{"compound": "Ge11AsSi4", "space_group": "Cm", "system": "middle pair", "method": "PBEsol", "shortest distance between the two As atoms [Å]": 4.584}